| crystal | symmetry | case | theory | vacuum work function [eV] |
|---|---|---|---|---|
| CdI2 | - | neutral Cd vacancy in a sheet, 36-atom cell | PBEsol | 6.33 |
| Ta$_{4}$W | - | (100) slab, around 7 Å thick, {210} surface in the parent cubic setting, substitutional Mo on the outermost Ta sites | WC | 4.18 |
| CoNiAs | Pnma | (010) surface, 7.0 Å film | v2-sregTM | 4.68 |
| NbAu$_{2}$Ag(11$\bar{2}$0) slab | R3m | film thickness 4.4 Å | PBEsol | 4.60 |